Calculated properties

We ran DFT (r2SCAN) on a neutral Ir-on-Rh antisite in Ir3 La2 Rh1 Si4 (P-4m2) (supercell of 40 atoms) and found that its mean radial displacement of the defect's first coordination shell (positive outward) is -0.001 angstrom and its largest displacement magnitude among host-lattice atoms is 0.004 angstrom. We ran DFT (r2SCAN) on the (110) surface of In1 S1 Te1 (P21/c) (8.4 Å slab) and found that its computed bandgap energy is 0.0 eV. We ran r²SCAN+D3(BJ) on the (11-20) surface of Cd3 Hg1 S2 Te2 (P3m1) (4.4 Å slab) and found that its computed bandgap energy is 2.5 eV. When the (10-10) surface of Co1 Sn8 (P-62m) (13.9 Å slab) is calculated with DFT (r2SCAN), the surface energy σ is 0.3 J/m^2. When a neutral Ir vacancy defect in Ir2 Pd1 Si2 (P4/mbm) (40-atom host supercell, chemical potentials taken from the elemental phases) is calculated with r²SCAN-L (remark: doubtful: it includes the strain energy of another functional's geometry), the defect formation enthalpy ΔH_f is 0.9 eV. We ran DFT (PBEsol) on the (110) surface of La3 Ni1 Pt2 Sn2 Zn1 (Amm2) (7.8 Å slab) and found that its computed bandgap energy is 0.0 eV. When Ag1 Cu1 P6 Si4 (Cm) is calculated with SevenNet-l3i5 (machine-learned potential), the bulk modulus B is 79 GPa. When Al5 V4 (I4/mmm) is calculated with DFT (r2SCAN), the unit cell dimension a is 8.479 angstrom and the c-axis lattice parameter is 3.561 angstrom. We ran DFT (r2SCAN) on the (010) surface of Cd1 Hg2 Se1 Te2 (Cmc21) (7.8 Å slab) and found that its ⟨d_NN⟩ is 2.678 angstrom, its height difference between the highest and lowest nuclei in the film is 5.799 angstrom and its minimum interatomic distance is 2.552 angstrom. We ran PET-OMat-S (machine-learned potential) on Co1 Rh4 (C2/m) and found that its bulk modulus B is 210 GPa. When Mg5 Sr1 Te6 (C2/m) is calculated with DFT (PBEsol), the ΔH_f is -1.0 eV per atom. We ran optB88-vdW on the (10-10) surface of C1 Mo2 N1 Ta2 (P-3m1) (13.4 Å slab) and found that its computed bandgap energy is 0.0 eV. When a neutral Te vacancy (site 1 of 3) in Sb2STe2 (P-1) (30-atom cell, from the pure elements) is calculated with HSE06+D3(BJ) (remark: doubtful: it includes the strain energy of another functional's geometry), the defect formation enthalpy ΔH_f is 1.6 eV. When a neutral Te vacancy defect in Si1 Te4 Tl2 Zn1 (I-42m) (32-atom host supercell, chemical potentials taken from the elemental phases) is calculated with hybrid DFT (HSE06) (remark: doubtful: it includes the strain energy of another functional's geometry), the defect formation enthalpy ΔH_f is 1.7 eV. When calcium ruthenium trioxide (CaRuO3) (Cmcm) is calculated with PBEsol+DMFT, the largest local d moment surviving at long times in the paramagnet is 1.548 μ_B and the largest instantaneous d-shell moment m_inst is 1.982 μ_B. We ran hybrid DFT (HSE06) on the (110) surface of CoCu3Al4 (P4/mmm) (6.2 Å film) and found that its magnetic moment is 0.2 μ_B/atom. We ran DFT (PBEsol) on a neutral Sr vacancy defect in strontium tellurate (SrTeO4) (I41/a) (24-atom host supercell, chemical potentials taken from the elemental phases) and found that its defect formation enthalpy ΔH_f is 11.1 eV. We ran MACE-MPA-0 (machine-learned potential) on Pb substituting for Si in Al1 La2 Si1 (Pmc21) (substitution level 1/8) and found that its substitution energy E_sub is 0.6 eV. We ran DFT (r2SCAN) on Zr2Sn (P63/mmc) and found that its unit cell dimension a is 5.061 angstrom, its c-axis lattice parameter is 5.974 angstrom, its ρ_calc is 7.548 g/cm^3, its ⟨d_NN⟩ is 2.944 angstrom and its minimum interatomic distance is 2.922 angstrom. When a neutral Te vacancy defect (site 1 of 4) in Rb1 Sc5 Te8 (C2/m) (supercell of 28 atoms) is calculated with SCAN+rVV10 (remark: doubtful: the moment doesn't fit the electron count, so bands are partly filled on this k-mesh), the total spin magnetic moment of the cell is 1.335 μ_B and the max. atomic spin moment m_s is 0.194 μ_B. We ran DD-RSH-CAM+SOC on Te substituting for S (next to 4 Bi) in Bi2 Cs1 Cu1 S4 (P21/m) (substitution level 1/16) (remark: doubtful: the cells may differ in a second way, such as a distortion that only some of them made, so their differences needn't come from the stated change) and found that its computed largest gap near E_F is 0.695 eV and its computed ε(lowest unoccupied) − ε(highest occupied) is 0.695 eV. We ran r²SCAN+D3(BJ)-ATM on Ba2 Bi1 Cu2 S5 (C2/m) and found that its ΔH_f is -1.3 eV per atom. We ran PET-OMAD-S (machine-learned potential) on ScCuSe2 (P2/m) and found that its ΔH_f is -1.1 eV per atom. When Hf8 Sn1 (I4/mmm) is calculated with DFT (r2SCAN), the N(E) within ~0.2 eV of E_F is 0.922 states/eV per atom. We ran DFT (r2SCAN) on Ag1 Cu4 Hf4 Pd3 (I4mm) and found that its bulk modulus B is 158 GPa. We ran DFT (PBEsol) on a thin film exposing the (11-20) face of Mg2 Pb1 S3 (thickness t ≈ 8 Å (ordered-cell indices), Hg substitution at the outermost Pb sites) and found that its CBM depth below vacuum is 4.9 eV. When Li substituting for Ag in Ag1 Ti3 (P4/nmm) (substitution level 1/8) is calculated with DFT (r2SCAN), the N(E) within ~0.4 eV of E_F is 1.102 states/eV per atom. We ran HSE12s on the (110) surface of Au2 Mg1 Sc1 (Fm-3m) (11.7 Å slab) and found that its work function φ is 3.9 eV. When Fe2Pd5 (C2/c) is calculated with DFT (r2SCAN), the computed bandgap energy is 0.0 eV. When Al5 Ga1 (P-3m1) is calculated with TM, the N(E) within ~0.4 eV of E_F is 0.406 states/eV per atom. We ran hybrid DFT (HSE06) on Ag substituting for Zn in Ga1 Mg1 Zn1 (P-6m2) (substitution level 1/12) (remark: doubtful: the cell's symmetry or starting geometry may have kept it from a lower structure) and found that its substitution energy E_sub is -0.2 eV. We ran hybrid DFT (HSE06) on a neutral Zr-on-Zn antisite in Cu9 Zn2 Zr1 (C2/m) (36-atom host supercell, chemical potentials taken from the elemental phases) (remark: doubtful: it includes the strain energy of another functional's geometry) and found that its defect formation enthalpy ΔH_f is -0.7 eV.